Simulation summary

| compound | symmetry | theory | remark | mixing enthalpy with respect to R-3m La2GeI2 and R-3m Y2GeI2 [meV/atom] |
|---|---|---|---|---|
| LaYGeI2 | P2/m | PBEsol0 | doubtful: it includes the strain energy of another functional's geometry | 12.40 |